LaPtSi (I41md): calculated and measured properties

Superconducting temperature
- measured: 3.48 K (tI12)
- calculated, isotropic Eliashberg theory in PBEsol: 5.6 K
- calculated, anisotropic Eliashberg theory in PBEsol: 6.2 K